Simulation summary

GdScSi (#139) by DFT (r2SCAN) → incompressibility 76 GPa
CuTaPS5 (P-1) by r2SCAN+rVV10 → elastic modulus c45 0.5 GPa, elastic modulus c46 1.3 GPa, elastic modulus c56 4.1 GPa
C22H26Br2N2O2 (#2) by r2SCAN+rVV10 → E above hull 205 meV/atom, cohesive energy 4.73 eV atom⁻¹, ρ 1.69 g/cm3
CaNbF6 (#12) by hybrid DFT (HSE06) → calculated E_gap 2.24 eV
C13H3BBr6F2N2S (#2) by hybrid DFT (HSE06) → calculated smallest direct gap 1.93 eV, calculated energy gap including spin-orbit interaction 1.89 eV
LaIr2Zn4 (#136) by DFT (r2SCAN) → cell volume per atom 17.2 Å³/atom
Fe3Co2Ni3 (Immm) by DFT (r2SCAN) → R(450 nm) 58 %, R(550 nm) 62 %, R(633 nm) 63 %, R(650 nm) 63 %
ScSn3 (#63) by DFT (r2SCAN) → Sc 3d partial density of states at the Fermi level per eV per Sc atom 0.54, Sn 5s partial density of states at the Fermi level per eV per Sn atom 0.037, Sn 5p partial density of states at the Fermi level per eV per Sn atom 0.25
CsRb2TlBr4 (#10) by r2SCAN+rVV10 → G-modulus 6.7 GPa, Young's modulus of elasticity 17.8 GPa, Poisson's ratio 0.32, ρ 4.22 g/cm3, hydrostatic bulk modulus 16.6 GPa, universal anisotropy index A^U 5.9
Hf3MnAl3Si2 (#189) by r2SCAN + SOC → magnetocrystalline anisotropy constant 0.66 MJ/m³, E_MAE 0.60 meV per magnetic atom
CuPSe2 (#62) by DFT (r2SCAN) → bare plasma frequency ω_pl 1.45 eV, √⟨v_F²⟩ 2.26 ×10⁵ m/s, interconnect figure of merit ρλ 59.1 ×10⁻¹⁶ Ω m², minimum unscreened plasma frequency 1.10 eV, maximum Drude plasma frequency 1.81 eV, figure of merit ρλ along the optimal transport axis 45.1 ×10⁻¹⁶ Ω m²
RbCdRhCl6 (#149) by r2SCAN+rVV10 → number of 4p electrons per rubidium atom in filled states 6.0, mean energy of the filled rubidium 4p states measured from the valence band edge -9.39 eV, number of 4d electrons per cadmium atom in filled states 10, mean energy of the filled cadmium 4d states measured from the valence band edge -7.13 eV, number of 4d electrons per rhodium atom in filled states 7.6, mean energy of the filled rhodium 4d states measured from the valence band edge -1.93 eV
AcAs2O6Cl (#15) by DFT (r2SCAN) → E above hull 61 meV/atom, cohesive energy 4.71 eV atom⁻¹, ρ 4.46 g/cm3, formation energy per atom including spin-orbit coupling -1.946 eV atom⁻¹
RuRh4 (#87) by DFT (r2SCAN) → heat of formation 0.01 eV atom⁻¹
NbV2C2 (#166) by DFT (r2SCAN) → unsigned quadrupole coupling constant (QCC) of V 1.35 MHz, highest ν_NQR(V) 0.289 MHz, carbon electric field gradient (V_zz) 0.26 ×10²¹ V/m², EFG asymmetry parameter η at the C site 0.00
Li2ThP2 (#164) by r2SCAN shifted to the HSE06 gap → n_o(589 nm) 4.34, n_c(589 nm) 3.84